Task: estimate the r2SCAN+rVV10 with HSE06 band edges result for a Ni(001)/La2SiO5(100) stack.
Answer: n-type Schottky barrier 2.55 eV

Q: What does r2SCAN with HSE06 band edges give for the Ta/InGaP2(110) metal-semiconductor junction (remark: this method failed a lab check: a barrier's change between two contacts on one III–V crystal; this method failed a lab check: a barrier's change between two nitrides or other such compounds on Si or Ge)?
A: The n-type Schottky barrier is 1.01 eV and the p-type Schottky barrier is 0.723 eV.

Q: What does r2SCAN+rVV10 with HSE06 band edges give for CdSnAs2(110) (I-42d) with a Cu(110) (Fm-3m) overlayer, lattice match 3 (remark: this method failed a lab check: a barrier's change between two metals on one substrate)?
A: The n-type Schottky barrier is -0.214 eV and the p-type Schottky barrier is 0.405 eV.

Task: estimate the r2SCAN+rVV10 with HSE06 band edges result for YScO3(110) (Pnma) with a Nb2AlC(0001) (P63/mmc) overlayer (remark: this method failed a lab check: a barrier's change between two metals on one substrate).
Answer: n-type Schottky barrier 2.62 eV and p-type Schottky barrier 3.68 eV

Q: What does r2SCAN+rVV10 with HSE06 band edges give for BaBr2(100) (Pnma) with a Ti9Se2(010) (Pbam) overlayer (remark: this method failed a lab check: a barrier's change between two metals on one substrate)?
A: The n-type Schottky barrier is 1.22 eV and the p-type Schottky barrier is 3.97 eV.

Task: estimate the r2SCAN+rVV10 with HSE06 band edges result for Xe(100) (Fm-3m) with a TaN(100) (Fm-3m) overlayer (remark: this method failed a lab check: a barrier's change between two metals on one substrate).
Answer: n-type Schottky barrier 1.42 eV and p-type Schottky barrier 5.55 eV

Task: estimate the r2SCAN+rVV10 with HSE06 band edges result for GaP(100) (F-43m) with a FePd(001) (P4/mmm) overlayer, lattice match 2 (remark: this method failed a lab check: a barrier's change between two metals on one substrate).
Answer: n-type Schottky barrier 1.43 eV and p-type Schottky barrier 0.786 eV

Task: estimate the r2SCAN with HSE06 band edges result for the Tb/InAlP2(110) metal-semiconductor junction (remark: this method failed a lab check: a barrier's change between two contacts on one III–V crystal; this method failed a lab check: a barrier's change between two nitrides or other such compounds on Si or Ge; 4f levels left out).
Answer: n-type Schottky barrier 0.906 eV and p-type Schottky barrier 1.33 eV

Q: What does r2SCAN+rVV10 with HSE06 band edges give for SrO2(001) (I4/mmm) with a Cu2GeTe3(010) (Imm2) overlayer (remark: this method failed a lab check: a barrier's change between two metals on one substrate)?
A: The n-type Schottky barrier is 3.07 eV and the p-type Schottky barrier is 1.64 eV.

Q: What does r2SCAN+rVV10 with HSE06 band edges give for HfS2(0001) (P-3m1) with an YGa2(0001) (P6/mmm) overlayer (remark: this method failed a lab check: a barrier's change between two metals on one substrate)?
A: The n-type Schottky barrier is 0.229 eV and the p-type Schottky barrier is 1.62 eV.

Task: estimate the r2SCAN+rVV10 with HSE06 band edges result for CdP2(110) (Pna21) with an Al(111) (Fm-3m) overlayer, lattice match 3 (remark: this method failed a lab check: a barrier's change between two metals on one substrate).
Answer: n-type Schottky barrier 0.865 eV and p-type Schottky barrier 1.25 eV

Q: What does r2SCAN+rVV10 with HSE06 band edges give for AgTcO4(112) (I41/a) with an Al(110) (Fm-3m) overlayer (remark: this method failed a lab check: a barrier's change between two metals on one substrate)?
A: The n-type Schottky barrier is 0.183 eV and the p-type Schottky barrier is 2.33 eV.

Q: What does r2SCAN+rVV10 with HSE06 band edges give for I4/mmm In(110) on Aea2 Si2CN4(100) (remark: this method failed a lab check: a barrier's change between two metals on one substrate)?
A: The n-type Schottky barrier is 3.17 eV and the p-type Schottky barrier is 2.60 eV.

Task: estimate the r2SCAN+rVV10 with HSE06 band edges result for BN(100) (F-43m) with an IrGe(001) (Pnma) overlayer (remark: this method failed a lab check: a barrier's change between two metals on one substrate).
Answer: n-type Schottky barrier 3.90 eV and p-type Schottky barrier 1.90 eV

Q: What does r2SCAN+rVV10 with HSE06 band edges give for HfSiO4(110) (I41/amd) with a Nb(110) (Im-3m) overlayer (remark: this method failed a lab check: a barrier's change between two metals on one substrate)?
A: The n-type Schottky barrier is 1.95 eV and the p-type Schottky barrier is 5.34 eV.

Q: What does r2SCAN+rVV10 with HSE06 band edges give for LaSeF(10-10) (P63/mmc) with a HfH2(101) (I4/mmm) overlayer (remark: this method failed a lab check: a barrier's change between two metals on one substrate)?
A: The n-type Schottky barrier is 0.322 eV and the p-type Schottky barrier is 2.13 eV.